| compound | symmetry | theory | remark | E_f [eV per atom] |
|---|---|---|---|---|
| TiCu₃Zn₄ | P4/mmm | SevenNet-l3i5 (machine-learned potential) | doubtful: it relaxed to a cell whose proportions differ from the given one's by over 8% | -0.11 |
| Zr₂Ir | I4/mmm | PET-MAD-S 1.6 (machine-learned potential) | - | -0.65 |